LiBiCl4 [#14] was studied in r2SCAN, where its volume equals 27 Å³ per atom.
Hf4AsN4Te [P-3m1] was studied in r2SCAN, where its magnetic moment equals 0.0 μB per atom.
Within PBEsol, CaCu4P2 [P42/mnm] is found to have a bulk modulus of 123 GPa.
Within r2SCAN, an aragonite-type samarium orthoborate(011) slab (remark: 4f levels left out) is found to have an ionization energy of 5.8 eV.